DFT results

Task: estimate the LAK on r²SCAN geometries result for an In atom (bonded to 6 O; 3.68 Å from the defect) at an O vacancy holding two H (charge +2; as one H on metal and a hydroxyl; the missing O was bonded to 2 Ga and 1 Zn; nearest metals Ga at 2.0 Å, Zn at 2.1 Å, Ga at 2.5 Å, Ga at 3.1 Å and In at 3.4 Å) in amorphous InGaZnO4 (remark: such values missed their lab check, which had only other elements; a learned potential made the glass).
Answer: ¹¹⁵In quadrupolar coupling constant C_Q 207 MHz